CrSO4 (C2/c) was studied in r2SCAN+rVV10, where its net moment equals 0.00 μB per atom. Fe2RhAl2 (I4/mmm) was studied in DFT-r2SCAN (remark: the magnetic order is undecided), where its net moment equals 0.93 μB per atom. SbO(AsO4) (C2/c) was studied in DFT-r2SCAN, where its net moment equals 0.00 μB per atom. Within DFT-HSE06, K2Pt3S4 (Fmmm) is found to have a net moment of 0.00 μB per atom.